Computed values

crystal	symmetry	case	functional	remark	calculated direct band gap [eV]	expt.
In2Al3As3P2	R3m	+1% biaxial strain in the (0001) plane	RS-DDH	-	1.950	-
SrO (strontium oxide)	P6_3/mmc	-	DFT (PBEsol)	-	3.038	SrO (NaCl structure, Fm-3m): smallest direct gap = 5.79 eV (2 K, at X)
Au2SiTe3	Cmc2_1	-	DD-RSH-CAM	-	2.033	-
Sn5SeTe4	R-3m	-	HSE06 hybrid DFT	doubtful: the gap is so narrow that the bands may be crossed or inverted	0.124	-